{"formula": "delafossite CuGaO2", "sg": "R-3m", "case": "interstitial H", "xc": "r²SCAN, against HSE06's band edges", "defect's donor level, below the conduction-band bottom [eV]": 1.23, "defect's acceptor level, above the valence-band top [eV]": 2.37, "defect's deepest level, from the nearer band edge [eV]": 1.22, "formation energy of interstitial H⁺ at the valence-band top [eV]": 0.36}
{"formula": "tin oxide (Sn5O6)", "sg": "P21/c", "xc": "HSE06", "theoretical band gap [eV]": 2.46}
{"formula": "scandium hafnium carbide (Sc3HfC2)", "sg": "P-3m1", "xc": "LDA", "remark": "the magnetic order is undecided", "largest atomic moment [μB]": 0.32, "magnetisation [T]": 0.07, "size of the spin polarisation at Fermi level [%]": 1, "lead of parallel spins over the best other order [meV per magnetic atom]": 0.0}
{"formula": "rubidium indium oxide (RbInO2)", "sg": "Pbca", "xc": "r²SCAN", "net moment [μB/atom]": 0.00}
{"formula": "barium lead fluoride (BaPb2F6)", "sg": "P-3m1", "xc": "r²SCAN+U", "shear modulus [GPa]": 24, "Young's modulus [GPa]": 65}
{"formula": "palladium titanium oxide (PdTi11O24)", "sg": "C222", "xc": "r²SCAN+U", "net moment [μB/atom]": 0.00}
{"formula": "ZnTlGaSb2", "sg": "P4bm", "case": "no spin", "xc": "r²SCAN+rVV10", "density [g/cm³]": 7.38, "cohesive energy [eV/atom]": 2.65, "states at Fermi level [per eV per atom]": 0.038}
{"formula": "ScHfN2", "sg": "P-3m1", "case": "(0001) surface", "xc": "r²SCAN", "work function [eV]": 3.83}
{"formula": "copper rhenium chloride (Cu2ReCl6)", "sg": "P21/c", "xc": "HSE06", "theoretical least direct gap [eV]": 2.24, "theoretical band gap with spin-orbit coupling [eV]": 2.11}
{"formula": "Ti4GeO10", "sg": "I41/a", "xc": "r²SCAN", "theoretical band gap [eV]": 2.96}
{"formula": "NaBaPd intermetallic", "sg": "Pnma", "xc": "r²SCAN", "net moment [μB/atom]": 0.00}
{"formula": "Sr2V2AsO3", "sg": "P2/c", "xc": "r²SCAN", "shear modulus [GPa]": 67, "Young's modulus [GPa]": 162}